Simulation summary

[RPA, on RPBE's structures] Nb3ScC4(201) surface in Cmmm, sites: 1: adsorption energy of H in the RPA = -0.13 eV, adsorption energy of OH in the RPA = -0.05 eV, adsorption energy of H less that of OH in the RPA = -0.08 eV
[RPA, on RPBE's structures] NiTaSi(001) surface in Pnma, sites: 1: adsorption energy of H in the RPA = -0.89 eV
[RPA, on RPBE's structures] pyrophanite (MnTiO3) in R-3, (0001) surface, sites: 1: adsorption energy of H in the RPA = 1.65 eV
[RPA, on RPBE's structures] Sr2Pd6As in Fm-3m, (111) surface, sites: 2: adsorption energy of H in the RPA = -1.20 eV, adsorption energy of CO in the RPA = -1.84 eV, adsorption energy of H less that of CO in the RPA = 0.64 eV
[RPA, on RPBE's structures] Bi2Pb2AuPd3(001) surface in Cm: adsorption energy of H in the RPA = -0.01 eV, adsorption energy of CO in the RPA = -0.50 eV, adsorption energy of H less that of CO in the RPA = 0.49 eV
[the study of adsorption in the RPA (on RPBE's orbitals and r2SCAN+rVV10's structures)] 1T-zirconium disulphide(0001) surface, sites: 1: adsorption energy of H in the RPA = 0.95 eV
[the study of adsorption in the RPA (on RPBE's orbitals and r2SCAN's structures)] InLa2O2(112) surface in I4/mmm, sites: 1: adsorption energy of H in the RPA = -0.34 eV
[RPA, on RPBE's structures] RuCoNb(11-20) surface in P63/mmc: adsorption energy of H in the RPA = -0.79 eV
[RPA, on RPBE's structures] AlCuNi6(112) surface in P4/mmm, sites: 1: adsorption energy of H in the RPA = -0.59 eV
[RPA, on RPBE's structures] Ni3Zr2Si(0001) surface in P63/mmc, sites: 1: adsorption energy of H in the RPA = -0.57 eV
[RPA, on RPBE's structures] Ga2Ru3Hf(11-20) surface in P-3m1: adsorption energy of H in the RPA = -0.70 eV
[RPA, on RPBE's structures] MnV3Ta2(02-21) surface in R-3m, sites: 1: adsorption energy of H in the RPA = -1.17 eV
[RPA, on RPBE's structures] Pd5Mn3(001) surface in Cmmm: adsorption energy of H in the RPA = -0.34 eV
[RPA, on RPBE's structures] Y2Co3Ru3B4 in P2/m, (001) surface: adsorption energy of H in the RPA = -1.04 eV
[RPA, on RPBE's structures] HfBr(0001) surface in R-3m, sites: 1: adsorption energy of H in the RPA = 0.36 eV
[RPA, on RPBE's structures] ZnCoZr(010) surface in Cmcm, sites: 1: adsorption energy of H in the RPA = -0.64 eV